First-principles data

LDA predicts that Pt4S2SeOTe4 [Cm] has a density of states within about 0.4 eV of the Fermi energy of 0.298 states/eV per atom.